crystal & space group & method & result \\
\hline
tetragonal SrYIn & P4/nmm, no. 129 & r2SCAN & Drude plasma energy ħΩ_p 1.72 eV; rms Fermi velocity ⟨v_F²⟩^(1/2) 3.05 ×10⁵ m/s; figure of merit ρ$_{0λ}$ 54.6 ×10⁻¹⁶ Ω m²; ħω_p,min 1.66 eV; Drude plasma energy (maximum over directions) 1.76 eV; ρλ along the most favorable axis 48.1 ×10⁻¹⁶ Ω m² \\
MnIr4 & I4/m & r2SCAN & Drude plasma energy ħΩ_p 3.89 eV; rms Fermi velocity ⟨v_F²⟩^(1/2) 3.18 ×10⁵ m/s; figure of merit ρ$_{0λ}$ 11.5 ×10⁻¹⁶ Ω m²; ħω_p,min 3.75 eV; Drude plasma energy (maximum over directions) 4.14 eV; ρλ along the most favorable axis 9.68 ×10⁻¹⁶ Ω m² \\
cubic Mn$_2$Co$_{21}$B$_6$ & Fm$\bar{3}$m, no. 225 & r2SCAN & Drude plasma energy ħΩ_p 2.37 eV; rms Fermi velocity ⟨v_F²⟩^(1/2) 1.55 ×10⁵ m/s; figure of merit ρ$_{0λ}$ 17.1 ×10⁻¹⁶ Ω m²; degree of transport spin polarisation 44 % \\
Pd5AuZn6 & Cmmm & r2SCAN & Drude plasma energy ħΩ_p 7.12 eV; rms Fermi velocity ⟨v_F²⟩^(1/2) 11.3 ×10⁵ m/s; figure of merit ρ$_{0λ}$ 11.4 ×10⁻¹⁶ Ω m²; ħω_p,min 6.13 eV; Drude plasma energy (maximum over directions) 8.74 eV; ρλ along the most favorable axis 7.98 ×10⁻¹⁶ Ω m² \\
tetragonal Ba$_3$Ru$_2$O$_7$ & I4/mmm, no. 139 & r2SCAN & Drude plasma energy ħΩ_p 2.73 eV; rms Fermi velocity ⟨v_F²⟩^(1/2) 5.00 ×10⁵ m/s; figure of merit ρ$_{0λ}$ 33.3 ×10⁻¹⁶ Ω m²; ħω_p,min 0.18 eV; Drude plasma energy (maximum over directions) 3.34 eV; ρλ along the most favorable axis 22.3 ×10⁻¹⁶ Ω m² \\
monoclinic Y$_2$Mn$_4$Co$_3$C$_3$ & C2/c, no. 15 & r2SCAN & Drude plasma energy ħΩ_p 1.26 eV; rms Fermi velocity ⟨v_F²⟩^(1/2) 1.41 ×10⁵ m/s; figure of merit ρ$_{0λ}$ 50.8 ×10⁻¹⁶ Ω m²; ħω_p,min 0.88 eV; Drude plasma energy (maximum over directions) 1.54 eV; ρλ along the most favorable axis 38.3 ×10⁻¹⁶ Ω m² \\
orthorhombic La$_6$Co$_2$In & Immm, no. 71 & r2SCAN & Drude plasma energy ħΩ_p 1.73 eV; rms Fermi velocity ⟨v_F²⟩^(1/2) 1.70 ×10⁵ m/s; figure of merit ρ$_{0λ}$ 31.7 ×10⁻¹⁶ Ω m²; ħω_p,min 1.63 eV; Drude plasma energy (maximum over directions) 1.86 eV; ρλ along the most favorable axis 28.6 ×10⁻¹⁶ Ω m² \\
orthorhombic Y$_3$GaAl$_3$ & Imm2, no. 44 & r2SCAN & Drude plasma energy ħΩ_p 3.75 eV; rms Fermi velocity ⟨v_F²⟩^(1/2) 5.01 ×10⁵ m/s; figure of merit ρ$_{0λ}$ 18.3 ×10⁻¹⁶ Ω m²; ħω_p,min 2.43 eV; Drude plasma energy (maximum over directions) 4.94 eV; ρλ along the most favorable axis 11.2 ×10⁻¹⁶ Ω m² \\
monoclinic Sr$_2$LaNpP$_4$ & P2/m, no. 10 & r2SCAN+rVV10 & Drude plasma energy ħΩ_p 1.51 eV; rms Fermi velocity ⟨v_F²⟩^(1/2) 3.22 ×10⁵ m/s; figure of merit ρ$_{0λ}$ 78.9 ×10⁻¹⁶ Ω m²; ħω_p,min 0.17 eV; Drude plasma energy (maximum over directions) 2.18 eV; ρλ along the most favorable axis 43.6 ×10⁻¹⁶ Ω m² \\
monoclinic Na$_3$Mn$_2$ZrSe$_6$ & C2/m, no. 12 & r2SCAN & Drude plasma energy ħΩ_p 1.10 eV; rms Fermi velocity ⟨v_F²⟩^(1/2) 2.09 ×10⁵ m/s; figure of merit ρ$_{0λ}$ 90.0 ×10⁻¹⁶ Ω m²; ħω_p,min 0.65 eV; Drude plasma energy (maximum over directions) 1.49 eV; ρλ along the most favorable axis 53.5 ×10⁻¹⁶ Ω m² \\
cubic RhIrZnSn & F$\bar{4}$3m, no. 216 & r2SCAN & Drude plasma energy ħΩ_p 5.01 eV; rms Fermi velocity ⟨v_F²⟩^(1/2) 5.35 ×10⁵ m/s; figure of merit ρ$_{0λ}$ 14.3 ×10⁻¹⁶ Ω m² \\
monoclinic Sc$_6$SnGe$_2$S$_3$ & C2/m, no. 12 & r2SCAN & Drude plasma energy ħΩ_p 2.54 eV; rms Fermi velocity ⟨v_F²⟩^(1/2) 4.17 ×10⁵ m/s; figure of merit ρ$_{0λ}$ 34.5 ×10⁻¹⁶ Ω m²; ħω_p,min 2.04 eV; Drude plasma energy (maximum over directions) 2.88 eV; ρλ along the most favorable axis 28.2 ×10⁻¹⁶ Ω m² \\
La3Ga2Si4 & C2/m & r2SCAN & Drude plasma energy ħΩ_p 3.84 eV; rms Fermi velocity ⟨v_F²⟩^(1/2) 5.20 ×10⁵ m/s; figure of merit ρ$_{0λ}$ 19.2 ×10⁻¹⁶ Ω m²; ħω_p,min 3.17 eV; Drude plasma energy (maximum over directions) 4.34 eV; ρλ along the most favorable axis 16.1 ×10⁻¹⁶ Ω m² \\
orthorhombic Ba$_3$Pb$_5$ & Cmcm, no. 63 & r2SCAN & Drude plasma energy ħΩ_p 2.18 eV; rms Fermi velocity ⟨v_F²⟩^(1/2) 3.55 ×10⁵ m/s; figure of merit ρ$_{0λ}$ 39.1 ×10⁻¹⁶ Ω m²; ħω_p,min 1.94 eV; Drude plasma energy (maximum over directions) 2.29 eV; ρλ along the most favorable axis 35.0 ×10⁻¹⁶ Ω m² \\
CsCl-type ThSb & - & r2SCAN+rVV10 & Drude plasma energy ħΩ_p 3.72 eV; rms Fermi velocity ⟨v_F²⟩^(1/2) 5.44 ×10⁵ m/s; figure of merit ρ$_{0λ}$ 20.2 ×10⁻¹⁶ Ω m²; degree of transport spin polarisation 17 % \\
Ag2ScTe3 & C2/m & r2SCAN+rVV10 & Drude plasma energy ħΩ_p 2.38 eV; rms Fermi velocity ⟨v_F²⟩^(1/2) 3.84 ×10⁵ m/s; figure of merit ρ$_{0λ}$ 34.4 ×10⁻¹⁶ Ω m²; ħω_p,min 1.67 eV; Drude plasma energy (maximum over directions) 3.32 eV; ρλ along the most favorable axis 17.9 ×10⁻¹⁶ Ω m² \\
monoclinic CaLa$_3$Co & C2/m, no. 12 & r2SCAN & Drude plasma energy ħΩ_p 1.75 eV; rms Fermi velocity ⟨v_F²⟩^(1/2) 2.01 ×10⁵ m/s; figure of merit ρ$_{0λ}$ 35.0 ×10⁻¹⁶ Ω m²; ħω_p,min 1.64 eV; Drude plasma energy (maximum over directions) 1.81 eV; ρλ along the most favorable axis 32.4 ×10⁻¹⁶ Ω m² \\
Ti5C4O & Immm & r2SCAN & Drude plasma energy ħΩ_p 4.26 eV; rms Fermi velocity ⟨v_F²⟩^(1/2) 5.14 ×10⁵ m/s; figure of merit ρ$_{0λ}$ 15.0 ×10⁻¹⁶ Ω m²; ħω_p,min 2.68 eV; Drude plasma energy (maximum over directions) 5.45 eV; ρλ along the most favorable axis 10.0 ×10⁻¹⁶ Ω m² \\
BaNi & R-3m & r2SCAN+rVV10 & Drude plasma energy ħΩ_p 2.20 eV; rms Fermi velocity ⟨v_F²⟩^(1/2) 2.94 ×10⁵ m/s; figure of merit ρ$_{0λ}$ 34.1 ×10⁻¹⁶ Ω m²; ħω_p,min 1.67 eV; Drude plasma energy (maximum over directions) 2.42 eV; ρλ along the most favorable axis 27.5 ×10⁻¹⁶ Ω m² \\
monoclinic La$_3$Au$_8$Ga$_3$ & C2/m, no. 12 & r2SCAN & Drude plasma energy ħΩ_p 3.42 eV; rms Fermi velocity ⟨v_F²⟩^(1/2) 4.58 ×10⁵ m/s; figure of merit ρ$_{0λ}$ 20.8 ×10⁻¹⁶ Ω m²; ħω_p,min 2.69 eV; Drude plasma energy (maximum over directions) 4.17 eV; ρλ along the most favorable axis 14.3 ×10⁻¹⁶ Ω m² \\
monoclinic La$_3$Ga$_2$Ge$_4$ & C2/m, no. 12 & r2SCAN & Drude plasma energy ħΩ_p 3.62 eV; rms Fermi velocity ⟨v_F²⟩^(1/2) 5.58 ×10⁵ m/s; figure of merit ρ$_{0λ}$ 22.2 ×10⁻¹⁶ Ω m²; ħω_p,min 2.88 eV; Drude plasma energy (maximum over directions) 4.15 eV; ρλ along the most favorable axis 17.6 ×10⁻¹⁶ Ω m² \\
cubic Lu$_4$Ru$_7$Ge$_6$ & Im$\bar{3}$m, no. 229 & r2SCAN & Drude plasma energy ħΩ_p 2.23 eV; rms Fermi velocity ⟨v_F²⟩^(1/2) 2.22 ×10⁵ m/s; figure of merit ρ$_{0λ}$ 25.2 ×10⁻¹⁶ Ω m² \\
monoclinic CaPt$_2$Al$_3$ & C2/m, no. 12 & r2SCAN & Drude plasma energy ħΩ_p 4.12 eV; rms Fermi velocity ⟨v_F²⟩^(1/2) 5.96 ×10⁵ m/s; figure of merit ρ$_{0λ}$ 18.4 ×10⁻¹⁶ Ω m²; ħω_p,min 2.68 eV; Drude plasma energy (maximum over directions) 5.44 eV; ρλ along the most favorable axis 11.4 ×10⁻¹⁶ Ω m² \\
monoclinic Ca$_5$Ga$_2$Sn$_5$ & C2/m, no. 12 & r2SCAN & Drude plasma energy ħΩ_p 3.02 eV; rms Fermi velocity ⟨v_F²⟩^(1/2) 4.68 ×10⁵ m/s; figure of merit ρ$_{0λ}$ 27.6 ×10⁻¹⁶ Ω m²; ħω_p,min 2.40 eV; Drude plasma energy (maximum over directions) 3.39 eV; ρλ along the most favorable axis 22.3 ×10⁻¹⁶ Ω m² \\
IrAl3 & P63/mmc & r2SCAN & Drude plasma energy ħΩ_p 3.45 eV; rms Fermi velocity ⟨v_F²⟩^(1/2) 5.52 ×10⁵ m/s; figure of merit ρ$_{0λ}$ 27.6 ×10⁻¹⁶ Ω m²; ħω_p,min 3.36 eV; Drude plasma energy (maximum over directions) 3.60 eV; ρλ along the most favorable axis 19.7 ×10⁻¹⁶ Ω m² \\
tetragonal ScPd$_2$Pt$_5$ & I4/mmm, no. 139 & r2SCAN & Drude plasma energy ħΩ_p 4.29 eV; rms Fermi velocity ⟨v_F²⟩^(1/2) 3.18 ×10⁵ m/s; figure of merit ρ$_{0λ}$ 10.5 ×10⁻¹⁶ Ω m²; ħω_p,min 3.04 eV; Drude plasma energy (maximum over directions) 4.80 eV; ρλ along the most favorable axis 8.57 ×10⁻¹⁶ Ω m² \\
monoclinic La$_4$B$_2$CI$_5$ & C2/m, no. 12 & r2SCAN+rVV10 & Drude plasma energy ħΩ_p 1.52 eV; rms Fermi velocity ⟨v_F²⟩^(1/2) 5.10 ×10⁵ m/s; figure of merit ρ$_{0λ}$ 116 ×10⁻¹⁶ Ω m²; ħω_p,min 0.06 eV; Drude plasma energy (maximum over directions) 2.62 eV; ρλ along the most favorable axis 39.1 ×10⁻¹⁶ Ω m² \\
trigonal CuTe$_2$ & P$\bar{3}$m1, no. 164 & r2SCAN+rVV10 & Drude plasma energy ħΩ_p 7.47 eV; rms Fermi velocity ⟨v_F²⟩^(1/2) 10.2 ×10⁵ m/s; figure of merit ρ$_{0λ}$ 9.33 ×10⁻¹⁶ Ω m²; ħω_p,min 6.93 eV; Drude plasma energy (maximum over directions) 8.45 eV; ρλ along the most favorable axis 7.70 ×10⁻¹⁶ Ω m² \\
orthorhombic Ba$_2$Ag$_5$Al$_3$ & Ibam, no. 72 & r2SCAN & Drude plasma energy ħΩ_p 3.14 eV; rms Fermi velocity ⟨v_F²⟩^(1/2) 4.29 ×10⁵ m/s; figure of merit ρ$_{0λ}$ 23.8 ×10⁻¹⁶ Ω m²; ħω_p,min 2.75 eV; Drude plasma energy (maximum over directions) 3.55 eV; ρλ along the most favorable axis 18.8 ×10⁻¹⁶ Ω m² \\
monoclinic Tl$_2$Mn$_2$SbSe$_6$ & C2/m, no. 12 & r2SCAN+rVV10 & Drude plasma energy ħΩ_p 2.14 eV; rms Fermi velocity ⟨v_F²⟩^(1/2) 3.42 ×10⁵ m/s; figure of merit ρ$_{0λ}$ 40.6 ×10⁻¹⁶ Ω m²; ħω_p,min 1.66 eV; Drude plasma energy (maximum over directions) 2.70 eV; ρλ along the most favorable axis 28.0 ×10⁻¹⁶ Ω m² \\
monoclinic Au$_4$InSn$_3$ & P2/c, no. 13 & r2SCAN & Drude plasma energy ħΩ_p 8.06 eV; rms Fermi velocity ⟨v_F²⟩^(1/2) 11.7 ×10⁵ m/s; figure of merit ρ$_{0λ}$ 9.43 ×10⁻¹⁶ Ω m²; ħω_p,min 7.99 eV; Drude plasma energy (maximum over directions) 8.13 eV; ρλ along the most favorable axis 9.16 ×10⁻¹⁶ Ω m² \\
Zr2MnPd & P4/mmm & r2SCAN & Drude plasma energy ħΩ_p 4.49 eV; rms Fermi velocity ⟨v_F²⟩^(1/2) 4.90 ×10⁵ m/s; figure of merit ρ$_{0λ}$ 12.7 ×10⁻¹⁶ Ω m²; ħω_p,min 3.87 eV; Drude plasma energy (maximum over directions) 4.76 eV; ρλ along the most favorable axis 11.2 ×10⁻¹⁶ Ω m² \\